Calculated properties

Within ωB97M-V/SMD//B3LYP-D4, the intermediate in the aqueous cleavage of the Si-O bond of Si(OH)3-OH by water (helped by acetic acid) (3 further explicit waters, etchant at 1 mol/L, associative path; at this point: adduct) is found to have a Si-O Wiberg bond order (bond to the leaving group) of 0.36, an intrinsic atomic orbital charge on the central Si of 1.88 e and an intrinsic atomic orbital charge on the leaving O of -0.72 e. Within rev-vdW-DF2, the decomposition of surface-bound HCOOH to surface-bound HCOO and H on Ir(211) with 9.1 coadsorbed CO per nm² (cell cross-section 1.09 nm^2) (remark: not checked against measurements) is found to have a reaction energy (each species adsorbed separately) of -0.54 eV. A C interstitial in rhombohedral MoS2 was studied in G0W0@r²SCAN + r²SCAN+rVV10 relaxation energies (remark: a lower state may be missing; not converged with the cell's size; not checked against measurements), where its transition level above valence band (-1/-2) equals 1.13 eV. The etch step (*O)3Si(OSi(CH3)3) + HF(g) + H2O(g) → (*O)2SiF(OSi(CH3)3) + *OH + H2O(g) (HF breaking the Si-O back bond, with H2O as the proton's relay) on amorphous SiO2 with 2.1 OSiMe3 and 2.1 OH per nm² (at the Si that starts bonded to O at 1.59, O at 1.61, O at 1.65 and O at 1.65 Å, whose 1.61 Å bond breaks, 1.45 nm² cell) was studied in r²SCAN+rVV10 (remark: not checked against measurements; a better way to the gas may need less; one patch of a glass that a learned potential made; one site of one small amorphous model), where its desorption energy of the gaseous product equals 0.49 eV. V_O + H near the HfO2/Si(001) interface (6.5 Å inside the amorphous HfO2 layer from interface 1, the top (001) Si face) was studied in TASK (remark: one site in one model; shallow levels aren't counted), where its stable charge across the gap of Si equals 1 e. A P–vacancy defect pair (P_Si–v_O) in hafnon (HfO4Si) (charge 0, spin 1/2, about Cs symmetry, nucleus: O with 1 Si at 1.63 Å and 2 Hf at 2.13 to 2.26 Å, 5.68 Å from the atom with the most spin) was studied in r²SCAN on HSE06 geometries (remark: this charge is never the stable one), where its quadrupole coupling eQVzz/h of ¹⁷O equals -2.84 MHz and its net spin on the atom (in its Voronoi cell) equals 0.010 electrons. Within PBEsol on rescaled RPBE geometries, a S interstitial in Co (Fm-3m) (FM, ground-state site, S–Co CN = 6, μ_S from H2S less the released H2) (remark: not checked against measurements) is found to have a solution energy (without zero-point energy) of 1.64 eV and a solution energy (with zero-point energy from RPBE) of 1.59 eV. Within r²SCAN+rVV10 on rescaled r²SCAN geometries, B at a vacancy trap on the Si sublattice of Pd2Si (P-62m) (minimum-energy Si site, B bound to 9 Pd, vacancy formation energy included, B precursor B2H6 liberating H2, Si referenced to the pure element) (remark: not checked against measurements) is found to have a solution energy (without zero-point energy) of 1.81 eV and a solution energy (with zero-point energy from r2SCAN) of 1.42 eV.